DFT results

Within B3PW91, Cs$_{2}$NH$_{5}$ [Cm] is found to have a theoretical VBM–CBM gap of 4.4 eV.